Compound	Space group	Case	Functional	Remark	Result	experimental value
Si3C2	R3m, no. 160	boron at the carbon position (BC) (site 4 of 4), 6.25% B	LDA	-	DOS within ~0.4 eV of EF 0.168 states/eV per atom	-
HgMgSeTe	R3m, no. 160	(11-20) facet, 13.5 Å film	PBE	-	average distance from each atom to its closest neighbor 2.669 Å; film thickness t from the outermost nuclear positions 12.24 Å; shortest interatomic contact 2.552 Å	-
ZrHf2TiO8	C222, no. 21	-	PBE	-	excess enthalpy over a mechanical mixture of C222 ZrTi3O8 and C222 ZrHf3O8 10.56 meV per atom	-
Sc2GaAlN4	P4/mmm, no. 123	-	PBEsol	-	volume per atom 10.2 Å³/atom	-
Na3VO4	I-42m, no. 121	tin at the vanadium position (Sn_V), 1 in 4	r2SCAN+D3(BJ)-ATM	-	calculated largest gap near EF 3.872 eV; calculated ε(lowest unoccupied) − ε(highest occupied) 0.000 eV	-
Pt5S2Se8	P1	Cr substituting for Pt (site 1 of 5), 1 in 10	PET-OMat-S (machine-learned potential)	doubtful: it includes the strain energy of another functional's geometry	substitutional energy -0.04 eV	-
MgGeP2	I-42d	(110) surface, 4.1 Å film	PBEsol	-	electron affinity (EA) 4.31 eV	-
MgCrPBr	Pmm2, no. 25	-	RPBE	-	total magnetic moment per atom 1.00 μB/atom	-
zinc-blende SiGe	-	-	MACE-MPA-0 (machine-learned potential)	-	volume per atom 21.7 Å³/atom	-
Ga5P4As	Imm2, no. 44	(100) facet, 5.9 Å film	HSE06@PBE	-	calculated Eg^dir 1.318 eV	GaP0.8As0.2 (alloy, F-43m): smallest direct gap = 2.44 eV (polycrystal, 1e+17 carriers per cm³, 300 K, electroreflectance)
B20 MnSi	P213	(001) surface, 4.5 Å film	PBEsol	-	total magnetic moment per atom 1.06 μB/atom	-
CaN2	I4/mmm, no. 139	(100) facet, 5.3 Å film	PBEsol	-	specific surface energy 0.67 J/m2	-
TiSnS2Se2	Cm, no. 8	sheet, 1 layer	LDA	doubtful	workfunction 6.07 eV	-
GaAlAsSb	R3m, no. 160	(11-20) facet, 10.6 Å film	HSE06@PBE	-	IP 5.12 eV	-
GaAl4P5	R3m, no. 160	(11-20) facet, 5.8 Å film	PBEsol+D3	doubtful: it includes the strain energy of another functional's geometry	specific surface energy 1.23 J/m2	-
Pd2GeSi	P4/mmm, no. 123	-	PET-MAD-S 1.6 (machine-learned potential)	-	formation enthalpy -0.24 eV per atom	-
Ti2CGe MAX phase	P63/mmc, no. 194	vanadium at the titanium position, 1 in 16	vdW-DF-C09	-	DOS within ~0.4 eV of EF 0.448 states/eV per atom	-
Fe3Ni4	R3m, no. 160	-	EAM (force field)	-	elastic constant C44 47.43 GPa	-
Sn2GeSe6	C2/m, no. 12	sheet, 1 layer	PBE+D3	-	electron affinity (EA) 5.45 eV	-
HfTaSe4	C2/m, no. 12	sheet, 2 layers	PBE+D3(BJ)	-	workfunction 4.82 eV	-
NbVC	P3m1	(11-20) surface, 4.5 Å film	PBE	-	average distance from each atom to its closest neighbor 2.024 Å; film thickness t from the outermost nuclear positions 2.984 Å; shortest interatomic contact 1.972 Å	-
Cd2MgSeTe2	P3m1	(11-20) surface, 4.5 Å film	PBE	-	average distance from each atom to its closest neighbor 2.667 Å; film thickness t from the outermost nuclear positions 2.971 Å; shortest interatomic contact 2.542 Å	-
1T-HfS2	-	sheet, 1 layer	PBE+D3(BJ)	-	harmonic mean of the directional hole effective masses 0.252 m_e	-
Cd2SSe	P3m1, no. 156	(11-20) facet, 8.4 Å film	PET-MAD-S 1.6 (machine-learned potential)	-	specific surface energy 0.35 J/m2	-